First-principles data

At the PBE+U level, CuLaO2 in C2/m shows a theoretical band gap of 3.1 eV.

According to GGA-PBEsol, ScIn3 in #221 (same cell size and shape as LaIn3) has a theoretical band gap of 0.0 eV.